DFT results

harmonic transition-state theory on RPBE//rev-vdW-DF2 run on reaction Ru(acac)2(CO)2* + H* → Ru(acac)(CO)2* + Hacac* on Ru(10-15), Hacac: acetylacetone (enol), acac: acetylacetonate (remark: a lower path, on which other bonds change too, may exist; the barrier may be far too high, as the path may not begin at the reactant's lowest pose; only an estimate, as no saddle converged) finished: log10 of the forward rate constant in s⁻¹ at 200 °C, per site at unit coverages = 2.8, log10 of the forward rate constant in s⁻¹ at 300 °C, per site at unit coverages = 4.9, log10 of the forward rate constant in s⁻¹ at 400 °C, per site at unit coverages = 6.4
harmonic transition-state theory on optB88-vdW//rev-vdW-DF2 run on the reaction HCOOH* → HCOO* + H* on Ir(111) precovered with 1.9 (EtCp) per nm², 1.61 nm² cell (remark: the same calculation in rev-vdW-DF2 missed its lab check on clean surfaces' barriers) finished: base-10 logarithm of the forward reaction rate constant in s⁻¹ at 200 °C = 10.3, base-10 logarithm of the forward reaction rate constant in s⁻¹ at 300 °C = 10.5, base-10 logarithm of the forward reaction rate constant in s⁻¹ at 400 °C = 10.6, log10 of the reverse rate coefficient in s⁻¹ per surface site at 300 °C, for unit coverages of the reacting species = 7.5
harmonic transition-state theory on RPBE//rev-vdW-DF2 run on *HCOOH → *CHOH + *O on N(CH3)2*-precovered Mo(110), 2.7 N(CH3)2* nm⁻², surface cell area 1.12 nm² (remark: the barrier may be too high, as the path starts above the reactants' lowest state) finished: base-10 logarithm of the forward reaction rate constant in s⁻¹ at 200 °C = 11.6, base-10 logarithm of the forward reaction rate constant in s⁻¹ at 300 °C = 11.9, base-10 logarithm of the forward reaction rate constant in s⁻¹ at 400 °C = 12.2, log10 of the reverse rate coefficient in s⁻¹ per surface site at 300 °C, for unit coverages of the reacting species = -0.8
harmonic transition-state theory on r2SCAN+rVV10//rev-vdW-DF2 run on the reaction Rh(EtCp)(cod)* + O* → Rh(cyclo[C(CHCH3)CHCHCHCH])(cod)* + OH* on Rh(211), cod: 1,5-cyclooctadiene (remark: the same calculation in rev-vdW-DF2 missed its lab check on barriers; an adsorbate's ring lies on the surface, and has nearly left its metal; the barrier may be far too high, as the path may not begin at the reactant's lowest pose; the slab's lower magnetic state isn't used) finished: log10 of the forward rate constant in s⁻¹ at 200 °C, per site at unit coverages = -1.0, log10 of the forward rate constant in s⁻¹ at 300 °C, per site at unit coverages = 1.3, log10 of the forward rate constant in s⁻¹ at 400 °C, per site at unit coverages = 2.9
harmonic transition-state theory on RPBE//rev-vdW-DF2 run on elementary reaction cyclo[CH2CH2CH2CH2CH2CH2CH2CH]_ads → cyclo[CH2CH2CH2CH2CH2CH2CHCH]_ads + H_ads over Al/Cu-terminated eta2-CuAl(001) (axis setting b < c < a) finished: base-10 logarithm of the forward reaction rate constant in s⁻¹ at 200 °C = 3.9, base-10 logarithm of the forward reaction rate constant in s⁻¹ at 300 °C = 5.6, base-10 logarithm of the forward reaction rate constant in s⁻¹ at 400 °C = 6.7, log10 of the reverse rate coefficient in s⁻¹ per surface site at 300 °C, for unit coverages of the reacting species = 6.6
harmonic transition-state theory on r2SCAN+rVV10//rev-vdW-DF2 run on the reaction Zr(CH3)CpCl2* + H* → ZrCpCl2* + CH4* on Al-terminated D023-ZrAl3(110) (remark: the same calculation in rev-vdW-DF2 missed its lab check on barriers) finished: log10 of the forward rate constant in s⁻¹ at 200 °C, per site at unit coverages = 3.1, log10 of the forward rate constant in s⁻¹ at 300 °C, per site at unit coverages = 4.8, log10 of the forward rate constant in s⁻¹ at 400 °C, per site at unit coverages = 6.1, log10 of the reverse rate coefficient in s⁻¹ per surface site at 300 °C, for unit coverages of the reacting species = -2.6